sodium tetrafluoroaluminate in Cmcm by HSE06 → theoretical least direct gap 9.19 eV
InGaAsP in R3m by HSE06 → theoretical least direct gap 0.65 eV, theoretical band gap with spin-orbit coupling 0.53 eV, density 4.96 g/cm³, energy above competing phases 87 meV/atom